First-principles data

methyl-functionalized amorphous SiO$_{2}$ (model of SiOCH) with 2.8 Si-CH$_{3}$/nm² and 1.4 OH/nm², AsH3 adsorbed, 1.45 nm² supercell; transition-state theory on optB88-vdW//r2SCAN+rVV10 (remark: not checked against measurements; one patch of a glass that a learned potential made; the slab may have a lower form); Arrhenius activation energy for molecular desorption (250 °C): 0.34 eV; log10 of the rate constant for non-dissociative desorption in s⁻¹ at 150 °C: 10.2; log10 of the rate constant for non-dissociative desorption in s⁻¹ at 250 °C: 11.0; log10 of the rate constant for non-dissociative desorption in s⁻¹ at 350 °C: 11.5; log10 of the rate constant for non-dissociative desorption in s⁻¹ at 450 °C: 11.9